DFT results

R-3m KLuS2(0001) on R-3m RbLuS2(0001), fit 2 by r2SCAN+rVV10 => separation work 1.36 J/m^2, d_min (film–substrate) 3.20 Å, interfacial dipole energy 0.261 eV
rock-salt NdSb(100) on a trirutile MgTa2O6(100) substrate by r2SCAN+rVV10 => d_min (film–substrate) 2.33 Å, interfacial dipole energy -1.00 eV